Calculated properties

MnGa (space group R-3m), at 600 K | r²SCAN (remark: metallic, and in good metals electrons carry most of the heat; the lattice part leaves out scattering by electrons, so may be too high) | a-axis κ_ph within one 100 nm crystallite 0.90 W m⁻¹ K⁻¹ | single-grain lattice thermal conductivity κ_l (b axis, 100 nm grain) 0.90 W m⁻¹ K⁻¹ | c-axis κ_ph within one 100 nm crystallite 0.93 W m⁻¹ K⁻¹